compound	symmetry	system	method	calculated Eg [eV]
Cd2SSe	P3m1	+3% uniaxial strain along [0001]	GW (G0W0@LDA)	1.0
GeSi2	P3m1, trigonal	+1% uniaxial deformation along [0001]	GFN1-xTB (tight binding)	0.4